Calculated properties

DFT-r2SCAN gives rhombohedral Co$_{2}$Pt$_{3}$ in R$\bar{3}$m (cell parameters taken from Ir$_{2}$Pt$_{3}$) an average DOS within approximately ±0.2 eV of the Fermi level of 1.037 states/eV per atom, a near-E$_{F}$ spin polarization of -44.25 % and a largest on-site spin moment of 2.128 Bohr magnetons.